Simulation summary

Within r2SCAN+rVV10, monoclinic potassium pyrosulfate (K2S2O7) (space group C2) is found to have a formation energy of -1.82 eV per atom. Experiment gives K2S2O7 (monoclinic, C2/c) a formation enthalpy of -1984.5 kJ/mol (298 K).
Within DFT-r2SCAN, Sr2Nb5O9 (space group P4/mmm) is found to have a formation energy of -2.79 eV per atom.
cubic UCaBa2O6 (space group Fm-3m) was studied in DFT-r2SCAN, where its formation energy equals -3.37 eV per atom. Experimentally, UCaBa2O6 (perovskite type) has a formation enthalpy of -3295.8 kJ/mol (298.15 K, solution calorimetry).
orthorhombic LuTaO6Te (space group Pna2_1) was studied in r2SCANh, where its formation energy equals -2.62 eV per atom.
Within DFT-PBE, ZrTa5B4 (space group Amm2) is found to have a formation energy of -0.63 eV per atom.
Within DFT-r2SCAN, monoclinic Sn4Rh (space group C2/m) is found to have a formation energy of -0.17 eV per atom.
tetragonal Co2Hf2SbAs (space group I-42d) was studied in DFT-r2SCAN, where its formation energy equals -0.73 eV per atom.
tetragonal magnesium silver antimonide (MgAgSb) (space group P4/mmm) was studied in DFT-r2SCAN, where its formation energy equals -0.20 eV per atom.
Within r2SCAN+rVV10, tetragonal Bi4Cd3MgK2 (space group P-4m2) is found to have a formation energy of -0.30 eV per atom.
PbBiO2F (space group P4/nmm) was studied in DFT-r2SCAN, where its formation energy equals -1.59 eV per atom.
tetragonal HfBa2O4 (space group I4/mmm) was studied in DFT-PBE, where its formation energy equals -3.12 eV per atom.
Within r2SCAN+U, monoclinic CoPO4·H2O (space group C2/c) (without spin polarization) is found to have a formation energy of -1.66 eV per atom.
monoclinic hafnium oxide (HfO2) (space group C2/m) was studied in DFT-PBEsol, where its formation energy equals -3.40 eV per atom. In experiments on HfO2 (phase not stated), the formation enthalpy is -1114 kJ/mol, or -3.849 eV/atom (298 K).
orthorhombic IrOsTa3B2 (space group Amm2) was studied in DFT-PBE, where its formation energy equals -0.59 eV per atom.
Within r2SCAN+U, KFePdF6 (space group P42/mmc) is found to have a formation energy of -2.34 eV per atom.
tetragonal barium diuranate (BaU2O7) (space group I4/mmm) was studied in DFT-r2SCAN, where its formation energy equals -3.23 eV per atom. Measurements on BaU2O7 (I41/amd) find a formation enthalpy of -3237.2 kJ/mol (298.15 K, solution calorimetry).